Calculated properties

We ran rVV10 on Mo3WSe2Te6 in Imm2 (remark: doubtful) and found that its mean electron mass is 0.79 electron masses. We ran GGA-PBEsol on SnZrCaPbO6 in F-43m and found that its calculated smallest direct gap is 3.063 eV. When Zr2AlLiSe6 in Pmm2 (at 2 GPa) is calculated with HSE06@PBE, the calculated smallest direct gap is 1.787 eV. We ran HSE06@PBE on GaAlSb2 in R3m (-2.25% uniaxial strain along [0001]) and found that its calculated band gap is 0.59 eV.